Q: What does r2SCAN meta-GGA give for SrAg3In (Imma)?
A: The width of hyperbolic range is 0.00 eV and the mean interband ε2 from 800 to 2500 nm is 41.

Q: What does r²SCAN+rVV10 give for C20H15NO3 (P-1)?
A: The energy of formation is -0.16 eV per atom.